Simulation summary

We ran HSE on neutral cadmium on the tellurium site (Cd$_{\mathrm{Te}}$) (site 3 of 3) in Cd$_{4}$SeTe$_{3}$ (Pc) (32-atom cell, from the pure elements) (remark: doubtful: it includes the strain energy of another functional's geometry) and found that its formation energy E$_{f}$ is 3.4 eV. We ran vdW-DF-cx on Ni$_{3}$AuZn$_{2}$(110) (P4/mmm) (5.9 Å film) and found that its electron work function is 4.9 eV.